Computed values

[r²SCAN] Al GB diffusion in fcc Rh (along the Σ3(112)[1-10] STGB) (remark: this method missed its lab check): ΔE_seg (reference: most stable solute site in bulk Rh, negative = segregation favored) = -0.09 eV